First-principles data

r2SCAN run on Mo (Im-3m), H_i–H_i defect pair, 108-site supercell, 1.87 Å apart, sharing 2 host neighbours, each H beside 4 Mo (remark: not checked against measurements) finished: Eb (positive if bound) = -0.118 eV